Computed values

When an O atom (bonded to 2 Ga and 1 Zn at 1.86 to 1.94 Å) in low-density amorphous InGaZnO$_4$ (4.75 g/cm³) (non-defective cell, melt-quench realization 7) is calculated with r2SCAN (remark: such values missed their lab check; a learned potential made the glass), the oxygen-17 quadrupolar coupling C_Q is 5.81 MHz and the EFG asymmetry parameter η is 0.84.
We ran HSE06-D3(BJ)//r2SCAN+rVV10 with a CCSD(T) cluster correction on the etch step (*O)Si(OH)3 + HF(g) → *OH + SiF(OH)3(g) (HF breaking the last Si-O back bond; once the site has reacted with 2 H2O) on a-SiO$_2$ with 4.1 surface OH sites per nm² (Si site with initial Si-O bond lengths of 1.61, 1.61, 1.63 and 1.65 Å, cleavage of the 1.63 Å bond, 1.45 nm² surface cell) (remark: r2SCAN+rVV10 missed its lab check on barriers; one patch of a glass that a learned potential made; one site of one small amorphous model; the surface is metastable, as it has a lower form) and found that its E$_{act}$ (adsorbed reactants → TS) is 1.67 eV, its relative TS energy (separated reactants = 0) is 1.06 eV and its activation energy of the reverse reaction starting from the adsorbed products is 1.77 eV.
When CH$_2$N adsorbed on the Mo(110) surface is calculated with optB88-vdW//rev-vdW-DF2 (remark: the same calculation in rev-vdW-DF2 missed its lab check), the E$_f$ [CH$_4$(g)/NH$_3$(g)/H$_2$(g) reference] is -0.18 eV.
We ran optB88-vdW//r2SCAN+rVV10 on the reaction HfCp2Cl2 → Hf(C5H5)Cl2* + C5H5* (HfCp2Cl2 = dichlorobis(cyclopentadienyl)hafnium) on bare ruthenium(0001) (1.01 nm² supercell) (remark: not checked against measurements) and found that its reaction energy before product desorption, relative to the separated reactants is -3.36 eV.
When Ge$_{\mathrm{i}}$ diffusion in Si (silicon) (path: the lowest for long-range travel, charge 0) is calculated with r2SCAN (remark: a rival form or path lies close; this method missed its lab check), the E$_m$(ΔV/V$_0$ = -1.5%, hydrostatic strain) is 0.452 eV, the E$_m$(ΔV/V$_0$ = +1.5%, hydrostatic strain) is 0.416 eV, the E$_m$ at -2% biaxial (001) in-plane strain, most favourable orientation is 0.380 eV, the E$_m$ at +2% biaxial (001) in-plane strain, most favourable orientation is 0.366 eV, the minimum hopping barrier among orientations at ε = -1% under uniaxial stress σ ∥ [110] is 0.452 eV and the minimum hopping barrier among orientations at ε = +1% under uniaxial stress σ ∥ [110] is 0.448 eV.
We ran r2SCAN on r2SCAN+rVV10 geometries on a surface N atom (bonded to N and 2 Si; 1.9 Å below the adsorbate-free surface's top heavy atom) beside adsorbed atomic O on adsorbate-free β-Si$_3$N$_4$(0001) (surface coverage 0.67 nm⁻²) (remark: the surface is metastable, as it has a lower form; a bond of the surface opens) and found that its net Bader charge of the nitrogen atom in the ground state is -1.49 e and its Bader charge on N in the core-hole state, including the charge of the hole is -1.20 e.
We ran HSE06 on r2SCAN+rVV10 geometries on a vacancy on the O sublattice at the 180° ferroelectric domain wall on (010) in polar orthorhombic (Pca2₁) HfO$_2$ (no sign change of the tetragonal X$_2$⁻ mode, polar layers in register, net charge 0, defect at fractional position (0.25, 0.75, 0.25) of the nonpolar parent, O site with CN = 3, wall area 53 Å² per defect, wall migration by the shift-inside path (O stays in its cation tetrahedron)) (remark: not checked against measurements) and found that its energy barrier for the DW to step through the point defect, easy direction of motion is 0.123 eV, its barrier to the wall stepping through the defect in the less favorable direction is 0.123 eV, its E$_a$ for domain-wall motion past the defect (overall, easy direction) is 0.328 eV, its largest overall uphill energy for the domain wall to get past the defect, harder of the two directions is 0.329 eV and its intrinsic domain-wall motion barrier (no defect) for the same wall area is 0.254 eV.